Relaxed structures from a DFT study of the aqueous cleavage of the Si-O bond of SiF3-OSi(OH)3 (a cluster model of SiO2) by F⁻; 4 further explicit waters

They can include metastable forms and fragments. Learned potentials proposed many of the starting structures.

The reactants' complex (4 F, 11 H, 8 O and 2 Si atoms, charge -1, singlet), relaxed in B3LYP-D4 in a continuum of water:
25
pbc="F F F"
O -0.395 0.535 1.834
Si -0.956 -0.771 1.059
O -2.576 -0.763 0.917
O -0.566 -2.162 1.804
O -0.275 -0.775 -0.449
Si -0.011 -0.768 -1.995
F -1.254 -0.337 -2.881
F 0.338 -2.245 -2.488
F 1.244 0.094 -2.438
F 1.228 1.969 0.572
O 2.127 -2.227 1.876
O -3.15 1.478 -0.481
O -0.608 2.085 -1.263
O 2.941 0.002 0.518
H 0.268 1.138 1.361
H -2.922 0.032 0.427
H 0.417 -2.28 1.916
H 2.511 -2.151 2.763
H 2.425 -1.412 1.394
H -3.645 1.289 -1.292
H -2.249 1.758 -0.789
H 0.124 2.121 -0.585
H -0.447 2.823 -1.868
H 2.299 0.765 0.496
H 3.131 -0.199 -0.41

The products' complex (4 F, 11 H, 8 O and 2 Si atoms, charge -1, singlet), relaxed in B3LYP-D4 in a continuum of water:
25
pbc="F F F"
O 0.078 -2.706 2.761
Si 0.007 -1.291 1.93
O 0.935 -0.212 2.721
O 0.594 -1.406 0.4
O -1.586 -0.954 1.916
Si 0.527 1.57 -2.168
F -0.614 2.69 -1.825
F 0.738 1.172 -3.738
F 1.688 2.776 -2.3
F -0.734 0.37 -2.102
O 1.38 0.831 -0.966
O -0.797 -2.365 -1.668
O -2.612 0.508 -0.08
O 1.818 2.002 1.464
H 0.948 -3.026 3.038
H 1.262 0.611 2.267
H 0.054 -1.883 -0.288
H -1.952 -0.385 1.187
H 2.76 2.161 1.624
H -1.702 -2.652 -1.471
H -0.889 -1.453 -2.008
H -1.974 0.507 -0.823
H -2.717 1.443 0.155
H 1.762 1.687 0.53
H 1.026 0.006 -0.555

An intermediate (4 F, 11 H, 8 O and 2 Si atoms, charge -1, singlet), relaxed in B3LYP-D4 in a continuum of water:
25
pbc="F F F"
O -1.982 -0.86 -0.381
Si -0.808 -0.189 -1.307
O 0.174 -1.31 -1.971
O -1.496 0.595 -2.556
O 0.067 0.837 -0.388
Si 0.189 1.763 0.949
F -1.085 1.932 1.954
F -0.3 3.183 0.138
F 0.706 0.433 1.924
F 1.616 2.48 1.275
O 2.906 -1.074 1.163
O 1.27 -2.875 -0.039
O -0.72 -2.026 1.743
O -2.124 3.147 -1.913
H -1.657 -1.327 0.431
H 0.603 -1.947 -1.345
H -1.787 1.529 -2.382
H -3.018 3.238 -1.548
H 1.977 -2.302 0.359
H -0.049 -2.505 1.208
H 1.675 -3.742 -0.194
H -0.252 -1.22 2.029
H 3.429 -0.55 0.537
H -1.525 3.261 -1.146
H 2.191 -0.473 1.457

An intermediate (4 F, 11 H, 8 O and 2 Si atoms, charge -1, singlet), relaxed in B3LYP-D4 in a continuum of water:
25
pbc="F F F"
O 0.368 -2.598 -0.662
Si 0.219 -1.618 0.661
O 1.347 -1.999 1.788
O -1.217 -1.923 1.391
O 0.338 -0.081 0.201
Si 0.707 0.918 -1.131
F 1.207 -0.414 -2.08
F 0.862 1.9 -2.494
F 2.302 1.225 -0.635
F 0.121 2.28 -0.272
O -1.085 0.596 -1.768
O -1.929 2.129 1.507
O -2.803 -0.019 0.141
O 3.588 -0.656 0.934
H 0.705 -2.105 -1.435
H 2.235 -1.618 1.574
H -1.957 -1.394 1.015
H -1.448 1.285 -2.347
H -2.628 0.764 0.731
H -1.787 0.367 -1.081
H -1.132 2.209 0.937
H -3.751 -0.007 -0.062
H -1.587 1.908 2.387
H 3.171 0.02 0.358
H 4.155 -1.172 0.341

An intermediate (4 F, 11 H, 8 O and 2 Si atoms, charge -1, singlet), relaxed in B3LYP-D4 in a continuum of water:
25
pbc="F F F"
O -0.873 -1.533 1.261
Si -1.101 -1.367 -0.363
O -1.297 -2.818 -1.112
O -2.524 -0.627 -0.669
O 0.167 -0.508 -0.936
Si 1.905 -0.979 -0.74
F 1.423 -2.631 -0.538
F 3.535 -1.429 -0.504
F 2.043 -1.258 -2.415
F 2.352 0.646 -0.978
O 1.714 -0.708 1.024
O 1.154 1.789 1.663
O -0.128 1.997 -0.504
O -2.726 2.088 -0.061
H 0.067 -1.308 1.473
H -0.47 -3.329 -1.131
H -2.654 0.306 -0.392
H 2.455 -1.078 1.523
H -0.006 1.005 -0.784
H 0.582 1.777 2.446
H 1.41 0.828 1.496
H -1.11 2.136 -0.337
H 0.356 2.034 0.419
H -2.999 2.361 0.83
H -3.276 2.606 -0.672

An intermediate (4 F, 11 H, 8 O and 2 Si atoms, charge -1, singlet), relaxed in B3LYP-D4 in a continuum of water:
25
pbc="F F F"
O -2.213 -0.2 -0.67
Si -0.962 0.341 -1.557
O -0.259 -0.791 -2.481
O -1.399 1.504 -2.613
O 0.181 0.881 -0.451
Si -0.129 1.808 1.202
F -0.44 2.604 2.649
F -1.456 2.523 0.41
F 1.253 1.031 1.791
F 0.856 3.055 0.621
O -1.129 0.418 1.65
O 1.152 -2.415 -0.835
O -0.015 -2.052 1.57
O 2.533 -0.066 -0.812
H -2.039 -0.059 0.303
H 0.228 -1.504 -1.994
H -1.915 2.248 -2.268
H 3.059 0.061 -0.007
H 2.276 -1.019 -0.81
H 0.71 -2.362 0.058
H 1.384 -3.345 -0.976
H -0.415 -1.144 1.629
H -0.752 -2.661 1.726
H 1.15 0.56 -0.578
H -1.657 0.584 2.444
